DFT (PBEsol) predicts that Al₃As₂Ga₃N₃P (space group P31m, no. 157) (-2.4% biaxial strain in the (0001) plane) has a V/N of 15.5 A^3/atom.

revPBE+D3(BJ) gives GeSiO4 (space group I41md) (-0.5% uniaxial strain along [110]) a m_h* (harmonic average over directions) of 1.338 mₑ.